Computed values

reaction Hf(MeCp)2(CH3)* → Hf(MeCp)2* + CH3* on Hf/N-terminated HfN(100) by rev-vdW-DF2 → Hf-C distance in the transition state (breaking bond) 3.99 Å, magnitude of the transition state's imaginary frequency (rigid slab) 100 cm-1, net Bader charge on the adsorbate in the transition state -0.84 e, zero-point correction to the forward barrier -0.08 eV